r2SCAN+rVV10 gives KSb2Te2ThY2 in R3m, No. 160 a shear modulus of 27 GPa and a Young's modulus of 68 GPa.